A neutral Zn vacancy defect ($\mathrm{v_{Zn}}$) (site 3 of 5) in BeCd$_{2}$Zn$_{5}$Te$_{8}$ [R3m] (simulation box of 48 atoms) was studied in r2SCAN+rVV10, where its calculated largest spacing between adjacent energy levels near the Fermi level equals 1.278 eV and its calculated energy gap between occupied and unoccupied states equals 0.000 eV.
The (110) facet of half-Heusler CaAuBi (thickness t = 9.7 Å) was studied in r2SCAN+SOC, where its conduction band minimum below the vacuum level equals 3.44 eV.
Within GGA-PBEsol, the (11-20) facet of LaCuS$_{2}$ [P3m1] (thickness t = 6.1 Å) is found to have a surface energy γ of 0.58 J m-2.
Co substituting for Ni in NiSi [Pmmn] (1 in 16) was studied in r2SCAN+rVV10, where its density of states within about 0.4 eV of the Fermi energy equals 0.234 states/eV per atom.
Within r²SCAN, InNO2 [P3121] is found to have a CBM effective mass of 0.74 m_e.
Within r²SCAN, Sc$_{9}$ZrAl$_{2}$ [P4/mmm] is found to have a density of states within about 0.4 eV of the Fermi energy of 1.245 states/eV per atom.
Within LDA, InAlPAs [Pmm2] (remark: doubtful: it includes the strain energy of another functional's geometry) is found to have a formation energy of -0.35 eV atom⁻¹.
The (10-10) surface of Cu2Si [P-62m] (15.9 Å film) was studied in LDA (remark: doubtful: it includes the strain energy of another functional's geometry), where its surface energy γ equals 1.41 J m-2.